DFT results

We ran r2SCAN ΔSCF on antimony substituting for tin in rutile SnO2 (charge +1, atom: Sn with 6 O at 2.05 to 2.11 Å, 3.2 Å from the defect) (remark: such values missed their lab check, which had only other elements) and found that its binding-energy shift of the Sn 3d photoemission peak from its position in the defect-free material is 0.49 eV, its initial-state contribution to the Sn 3d core-level shift relative to the perfect crystal is 0.50 eV and its core-hole screening component of the tin 3d XPS chemical shift vs. the defect-free crystal is -0.01 eV.